{"formula": "Ni3Si", "sg": "Pm-3m", "case": "interstitial Pt", "xc": "PBEsol on r²SCAN geometries", "remark": "not checked against measurements; it pushes an atom of Ni off its site", "dissolution energy of Pt, referenced to bulk Pt [eV]": 3.66}
{"formula": "monoclinic HfO₂", "case": "C(O)-Si(Hf) pair, charge -1, spin 1/2, on the O site with 4 Hf at a mean 2.20 Å, about C1 symmetry, nucleus: C with 1 Si at 1.85 Å and 3 Hf at 2.33 to 2.51 Å, part of the defect and with the most spin", "xc": "PBEsol on HSE06 geometries", "remark": "this charge is never the stable one", "isotropic ¹³C hyperfine coupling constant [MHz]": 46.5, "b(¹³C) (where A∥ = a + 2b) [MHz]": 54.5, "Voronoi spin population of the atom [electrons]": 0.659}
{"formula": "reaction NiCp(NO)(g) + 6/5 SiH3Cl(g) → NiSi(s) + 4/5 CpH(g) + 1/5 SiCl2(g) + CO(g) + 4/5 HCl(g) + NH3(g)", "xc": "rev-vdW-DF2", "remark": "this method missed its lab check, putting depositions too far uphill", "electronic reaction energy ΔE_r [eV]": -1.98, "Δ_rG at 200 °C, p_i = 1 bar for every gas [eV]": -2.96, "Δ_rG at 300 °C, p_i = 1 bar for every gas [eV]": -3.19, "Δ_rG at 400 °C, p_i = 1 bar for every gas [eV]": -3.41}
{"formula": "layered hexagonal (held flat) GaN with Li on 12.5% of the cation sites and Hf on 25% of the cation sites", "case": "stress-free, one quasi-random Ga30Hf12Li6N48 cell", "xc": "DFT-LDA", "remark": "not checked against measurements", "a [angstrom]": 3.420, "c-axis lattice parameter [angstrom]": 4.530}
{"formula": "amorphous Al₂O₃ film on amorphous InGaZnO₄", "case": "Ga atom (bonded to 3 O at 1.79 to 1.83 Å and 1 F at 1.93 Å; bonded to the added F; 0.6 Å into the amorphous InGaZnO4 from the interface) at an O vacancy with added 2 F (charge 0; 2.4 Å into the amorphous Al2O3 from the interface) in a stack", "xc": "PBEsol ΔSCF on HSE06 geometries", "remark": "atoms' shifts narrowly missed their lab check; one small model of the interface", "ΔE_B(Ga 2p) relative to the same atom in the defect-free system [eV]": 0.42, "Ga 2p ΔBE, initial-state part (with defect minus without, same atom) [eV]": 0.34, "final-state contribution to the Ga 2p core-level shift relative to the same atom without the defect [eV]": 0.08}
{"formula": "reaction 1/2 [RhCl(PF3)2]2(g) + 1/6 SiH4(g) → Rh(s) + 2 PF3(g) + 1/6 SiCl2(g) + 2/3 HCl(g)", "xc": "r²SCAN+rVV10//rev-vdW-DF2", "remark": "this method missed its lab check, putting depositions too far uphill", "Δ_rG at 200 °C, p_i = 1 bar for every gas [eV]": -0.17}
{"formula": "V_O near the orthorhombic HfO₂(100)/amorphous SiO₂ interface", "case": "a-SiO₂ side, 0.6 Å from interface 1, local coordination 1 Hf + 1 Si", "xc": "TASK", "remark": "one site in one model; a metastable level in HSE06; the same calculation in HSE06 missed its lab check", "(+2/+1) charge transition level above the VBM of orthorhombic HfO₂ [eV]": 4.05, "(+1/0) charge transition level above the VBM of orthorhombic HfO₂ [eV]": 2.20, "(0/-1) charge transition level above the VBM of orthorhombic HfO₂ [eV]": 5.22}
{"formula": "surface reaction MoO₂F₂_ads → MoO₂F_ads + F_ads on Mo(110) with 14.3 × 10¹⁴ cm⁻² of preadsorbed Al", "case": "periodic surface cell of 1.12 square nanometres", "xc": "r²SCAN+rVV10//rev-vdW-DF2", "remark": "the same calculation in rev-vdW-DF2 missed its lab check on clean surfaces' barriers; an adsorbed state may be short-lived; it may split as it lands", "activation energy from the adsorbed reactant [eV]": 0.04}
{"formula": "the product complex of the gas-phase ligand exchange WH3Cl3 + BH3 → WH4Cl2 + BH2Cl", "case": "singlet", "xc": "ωB97X-D3(BJ)", "W–Cl separation for the bond that undergoes scission in the reaction [angstrom]": 2.71, "W–Cl Mayer BO (bond cleaved in the reaction)": 0.23, "B–H separation for the bond that undergoes scission in the reaction [angstrom]": 1.32, "B–H Mayer BO (bond cleaved in the reaction)": 0.57, "W-H internuclear distance for the bond formed in going from reactants to products [angstrom]": 1.88, "Mayer bond order of the W–H bond formed in the reaction": 0.39}
{"formula": "HfZrO4", "sg": "Pc", "case": "Al on Hf's site next to C on O's site, polar orthorhombic phase, Hf and Zr in alternate (001) planes, charge 0, spin 1/2, on the O site with 2 Hf and 1 Zr at a mean 2.11 Å, about C1 symmetry, nucleus: Hf with 7 O at 2.09 to 2.28 Å, 3.11 Å from the atom with the most spin", "xc": "HSE06 hybrid DFT", "remark": "the isotropic part lacks core polarization", "¹⁷⁷Hf Fermi contact hyperfine interaction [MHz]": 23.0, "¹⁷⁷Hf anisotropic hyperfine parameter b (A∥ = a + 2b) [MHz]": 1.14}
{"formula": "GaSe-type Ga₂SeTe homobilayer with Te-terminated inner faces, Se-terminated outer faces and Ga pairs mid-layer, sliding from the AbbA BccB to the AbbA CaaC stacking", "case": "bottom-up stacking notation, uppercase anions", "xc": "optB86b-vdW", "remark": "not checked against measurements; sensitive to the choice of valence shells", "γ_DW (shear, Frenkel-Kontorova) [eV/nm]": 0.696, "E_DW (tensile wall, FK model) [eV/nm]": 1.114, "Frenkel–Kontorova width of a tensile-type domain wall [nm]": 6.27}
{"formula": "C", "sg": "Fd-3m", "case": "Be on C's site next to Be on C's site, charge +1, spin 1/2, about Cs symmetry, nucleus: C with 4 C at 1.51 to 1.56 Å, 1.51 Å from the atom with the most spin", "xc": "HSE06 hybrid DFT", "isotropic ¹³C hyperfine coupling constant [MHz]": -11.7, "b(¹³C) (where A∥ = a + 2b) [MHz]": 1.40, "Voronoi spin population of the atom [electrons]": 0.000, "integrated s spin density inside the atomic PAW sphere [electrons]": -0.002, "site-projected net spin of p character (PAW sphere) [electrons]": -0.003}
{"formula": "MgO", "sg": "Fm-3m", "case": "N on O's site, charge +4, Cs symmetry, local vibrational mode: the 4th highest of 4, mainly a stretch of Mg-N", "xc": "r2SCAN meta-GGA", "remark": "its lab check passed, but had no case like this; may lie within the host's longitudinal optical band", "wave number within the harmonic approximation [cm^-1]": 718, "harmonic vibrational frequency with the defect's ¹⁴N replaced by ¹⁵N [cm^-1]": 712, "harmonic wavenumber (²⁶Mg in place of ²⁴Mg at a Mg 1.96 Å from the defect's N) [cm-1]": 711}
{"formula": "SiO₂ on fully strained Si₀.₇₅Ge₀.₂₅(001) (a_∥ = a_Si)", "case": "Si dangling bond (backed by two Si and one Ge, a centre of the Pb family) with added OH near the interface, z = 0.9 Å into Si₀.₇₅Ge₀.₂₅, with z = 0 at interface 1", "xc": "r2SCAN meta-GGA", "remark": "one site in one model; this method missed its lab check", "d(O-H), q = 0 [angstrom]": 0.962, "harmonic O-H stretch wavenumber, charge state 0 [cm^-1]": 3808, "anharmonic O–H stretching frequency, charge state 0 [cm^-1]": 3638, "harmonic O-D stretch wavenumber at charge state 0 [cm^-1]": 2773, "anharmonically corrected O-D stretch wavenumber for charge state 0 [cm^-1]": 2681}
{"formula": "gaseous NsBu2", "case": "name: di-sec-butylaminyl radical", "xc": "G0W0@ωB97X-D3(BJ)//ωB97X-D3(BJ)", "remark": "not checked against measurements", "vertical ionization energy from occupied level 19 (counted from the HOMO, degenerate levels as one) [eV]": 19.1, "vertical ionization energy from occupied level 20 (counted from the HOMO, degenerate levels as one) [eV]": 20.8, "vertical ionization energy from occupied level 21 (counted from the HOMO, degenerate levels as one) [eV]": 22.7, "vertical ionization energy from occupied level 22 (counted from the HOMO, degenerate levels as one) [eV]": 23.5, "vertical ionization energy from occupied level 23 (counted from the HOMO, degenerate levels as one) [eV]": 24.0, "vertical ionization energy from occupied level 24 (counted from the HOMO, degenerate levels as one) [eV]": 25.3}
{"formula": "aqueous acid attack by H₃O⁺ on cluster-modeled SiCN (SiF₃-NHSi(CH₃)₃) with hydrolytic Si-N bond rupture", "case": "with 3 extra explicit water molecules and 1 M etchant, via an associative route", "xc": "PBE0-D3(BJ)/SMD//B3LYP-D4", "remark": "this method missed its lab check; the change with temperature is unreliable; probably too high, as the hydronium must stay beside the bond; ωB97M-V's Si-N barriers are far below those from measured etch rates", "log10 of the Eyring rate constant per bond (s⁻¹) at 80 °C and 1 M etchant": 3.4, "log10 of the Eyring rate constant per bond (s⁻¹) at 160 °C and 1 M etchant": 3.3}
{"formula": "initially clean monoclinic WO₃(001) with 5.5 O per nm² each replaced by 2 F", "case": "in-plane supercell area: 1.08 nm2", "xc": "HSE06//r²SCAN+rVV10", "remark": "a rebuilt layer, which a real surface needn't reach", "valence band maximum of the slab's upper half relative to vacuum [eV]": -10.23, "lowest unoccupied eigenvalue of the upper half of the slab, aligned to the vacuum level [eV]": -7.00}
{"formula": "an O vacancy with added 2 F near the interface of amorphous La2O3 on amorphous HfO2", "case": "0.5 Å into the amorphous HfO2 from interface 1", "xc": "HISS", "remark": "one site in one model; the glass itself may hold the carrier; includes a wider rearrangement of the stack; involves a charge at which the stack's own anions bond to each other; its depth differs with its charge; the same calculation in HSE06 missed its lab check", "ε(+4/+3) − E_VBM, a-La₂O₃ [eV]": 0.52}
{"formula": "substitutional Cl (on Si sites) at the Σ9 (221)[11̄0] symmetric tilt grain boundary of cubic fluorite CoSi₂", "case": "solute on the Si site 2.7 Å away from the interface plane, boundary area of 1.27 nm² per solute atom", "xc": "r2SCAN meta-GGA", "remark": "not checked against measurements", "solute segregation energy, referenced to a substitutional site in bulk CoSi₂ (negative values favour segregation) [eV]": 0.02}
{"formula": "VN", "sg": "P6̄m2, hexagonal", "case": "Sn(V) center", "xc": "PBEsol on r²SCAN geometries", "remark": "not checked against measurements", "defect formation energy of dissolved Sn, chemical potentials fixed by bulk Sn and bulk V [eV]": 6.76}
{"formula": "Ir impurity at the coincidence interface of (111)-oriented Cu and (0001)-oriented Ru", "case": "solute coverage 1 atom per 0.72 nm², 13:12 coincidence cell, 16.1° rotation, Ru strained -2.7% and -2.7%", "xc": "r2SCAN meta-GGA", "remark": "this method missed its lab check; an idealized interface, with no sites tried inside the Ru; the conductor would break within itself first", "change in ideal work of separation per segregant atom, Rice-Wang thermodynamic model, segregant on the Ru fracture surface (negative if embrittling) [eV]": 1.44, "change in ideal work of separation per area, solute remaining on the Ru surface [J/m²]": 0.32}
{"formula": "acid hydrolysis of the Si–O bond in SiF₃-OGa(OH)₂(H₂O) (gallium silicate cluster model) with H₃O⁺ in aqueous solution", "case": "with 3 extra explicit water molecules and 1 M etchant, via an associative route", "xc": "LC-ωPBE-D3(BJ)/SMD//B3LYP-D4", "remark": "this method missed its lab check; in ωB97M-V/SMD it lies below a neighboring minimum, so is no barrier from that side; includes the metal's uptake of water; the metal may hold too few waters; forms with a further bridge, which can be much lower, were left out", "ΔG of TS2 vs. separated reactants (H transfer, 25 °C) [kJ/mol]": 7.7}
{"formula": "Si dangling bond backed by three C near the nitrided SiO₂/4H-SiC interface on the polar faces", "case": "0.7 Å into the 4H-SiC from interface 1, the Si face, (0001), of 4H-SiC against nitrided SiO2, total charge 0, reaction: Si-H + HCl → Si-Cl + H2", "xc": "RPBE", "remark": "one path at one site in one model; not checked against measurements", "E_a,fwd [eV]": 0.97}
{"formula": "sinoite (Si₂N₂O)", "case": "N(O)-O(N) pair, charge +1, spin 1/2, about C1 symmetry, nucleus: N with 2 Si at 1.66 to 1.70 Å, part of the defect and with the most spin", "xc": "DD-PBE0 on HSE06 geometries", "isotropic hyperfine parameter A_iso of ¹⁴N [MHz]": 28.8, "dipolar hyperfine coupling T of ¹⁴N (A∥ = A_iso + 2T) [MHz]": 38.3, "¹⁴N quadrupole coupling constant e²qQ/h [MHz]": 5.53, "Voronoi spin population of the atom [electrons]": 0.835}
{"formula": "zincblende SiGe", "case": "Tc(Si) center, an ordered alloy, charge 0, spin 1/2, about D2d symmetry, nucleus: Si with 4 Ge at 2.40 to 2.41 Å, 3.93 Å from the atom with the most spin, mean of 8 alike", "xc": "DD-PBE0 on HSE06 geometries", "remark": "the isotropic part lacks core polarization", "Si-29 contact hyperfine constant [MHz]": -2.22, "axial spin-dipolar term b of the ²⁹Si A-tensor (A∥ = a_iso + 2b) [MHz]": -0.52}
{"formula": "initially bare rutile SnO2(110), after adsorbing 4.7 H per nm²", "case": "removal of one surface atom as H2O(g), 1.29 nm² cell", "xc": "RPBE//r²SCAN+rVV10", "remark": "not checked against measurements; a rebuilt layer, which a real surface needn't reach; an upper bound; electrons probably enter the slab's conduction band, so it's sensitive to the cell and method; sensitive to the slab's thickness", "removal energy of the most easily removed site found, with surface species providing any ligands [eV]": 0.69}
{"formula": "Ge–Ge bond scission by OH⁻ in water for the germanium model cluster GeH₂(GeH₃)–GeH₃", "case": "with 1 more explicit water and 1 M etchant, direct path bypassing any adduct", "xc": "r²SCAN-D4/SMD//B3LYP-D4", "remark": "this method missed its lab check; the change with temperature is unreliable; with so few waters the barrier may be far off; ωB97M-V's barriers for Ge and SiGe are far above those from measured etch rates", "log10 of the Eyring rate constant per bond (s⁻¹) at 80 °C and 1 M etchant": 0.7}
{"formula": "WSe2", "case": "recoiling W atom, 2H polytype, bonded to 6 Se, 150-atom cell at 0 K, at r2SCAN+rVV10's lattice, kicked along [-1 0.52 0.48 0.11], 36° from pointing at a bonded neighbour, on a line that passes 0.9 Å from the W atom 3.2 Å ahead", "xc": "r²SCAN molecular dynamics", "remark": "not checked against measurements", "stored energy of the relaxed damage for a recoil energy of 51.4 eV [eV]": 6.86}
{"formula": "the reaction tmeda* → CH3N(CH2)CH2CH2N(CH3)CH3* + H* on Al-terminated Ni2Al3(10-11)", "case": "tmeda: tetramethylethylenediamine", "xc": "harmonic transition-state theory on RPBE//rev-vdW-DF2", "log10(k_1/s⁻¹), forward step, T = 200 °C": 0.1, "log10(k_1/s⁻¹), forward step, T = 300 °C": 2.3, "log10(k_1/s⁻¹), forward step, T = 400 °C": 3.9, "log₁₀(k_−1/s⁻¹), reverse step, per site with θ = 1 for each reacting adsorbate, T = 300 °C": -2.8, "log₁₀ of the surface reaction probability per collision from the gas phase at 300 °C": -16.2}
{"formula": "rutile TiO2", "sg": "P42/mnm", "case": "Al on Ti's site next to interstitial H, charge -1, spin 1/2, about C1 symmetry", "xc": "HSE06 hybrid DFT", "net spin magnetization summed over all Al sites [electrons]": 0.00, "net spin magnetization summed over all H sites [electrons]": 0.00, "net spin magnetization summed over all O sites [electrons]": 0.05, "net spin magnetization summed over all Ti sites [electrons]": 0.95}
{"formula": "zinc-blende GaP", "sg": "F-43m", "case": "Mg on Ga's site next to a vacancy of P, charge +1, spin 1/2, about C3v symmetry, nucleus: P with 4 Ga at 2.32 to 2.39 Å, 2.32 Å from the atom with the most spin, mean of 3 alike", "xc": "r²SCAN on HSE06 geometries", "remark": "this charge is never the stable one", "Voronoi spin population of the atom [electrons]": 0.018}
{"formula": "the gas-phase ligand exchange Ti(CH3)2Br2 + Al(CH3)3 → Ti(CH3)3Br + Al(CH3)2Br", "xc": "ωB97X-D3(BJ)", "length of the new titanium–carbon bond in the first reaction product [angstrom]": 2.04, "Ti–C Mayer bond order in the first product (new bond)": 1.14, "first product's Hirshfeld charge on titanium [e]": 0.50, "d(Al–Br) of the new bond in the second product [angstrom]": 2.27, "Mayer bond order between the newly bonded Al and Br atoms in the second product": 1.12, "Hirshfeld charge at the Al center of the second product [e]": 0.55}